## Ba2Ca2SiGeTe8 (space group Pm, no. 6)
DFT (r2SCAN) results
formation enthalpy: -1.15 eV/atom

## BeZn3SeTe3 (space group Pmm2, no. 25)
r²SCAN+rVV10 results
formation enthalpy: -0.56 eV/atom

## Tl2GeClBr3 (space group Immm, no. 71)
MACE-MPA-0 (machine-learned potential) results
formation enthalpy: -0.91 eV/atom

## NaSr4B3N6 (space group Im-3m, no. 229)
DFT-LDA results
formation enthalpy: -1.52 eV/atom

## Mg2Y2HgAu3 (space group I4mm, no. 107)
TM results
formation enthalpy: -0.56 eV/atom

## NbIr (space group P21/m)
hybrid DFT (HSE06) results
remark: doubtful: it includes the strain energy of another functional's geometry
formation enthalpy: -0.67 eV/atom

## CaHg2Zn2Se5 (space group I-4m2, no. 119)
DFT (r2SCAN) results
formation enthalpy: -0.80 eV/atom

## WPd6Zn (space group P4/mmm, no. 123)
SCAN results
remark: doubtful: it includes the strain energy of another functional's geometry
formation enthalpy: -0.22 eV/atom